Computed values

| Formula | Symmetry | Case | Functional | Remark | Vacancy–solute binding energy, positive for attraction [eV] |
|---|---|---|---|---|---|
| RuSi | Pm-3m, #221 | Os diffusion by exchange with a vacancy, starting from Os_Si + V_Si, lowest-energy pair with Os moved to the Ru site | r2SCAN | not checked against measurements; may not be converged with the cell's size; the host rearranges differently round the pair and the lone vacancy | 0.55 |
| AuAl2 | Fm-3m, #225 | Zr diffusion by exchange with a vacancy, occupying the Al lattice site, associated with a missing Al atom | RPBE on r²SCAN geometries | not checked against measurements | 0.26 |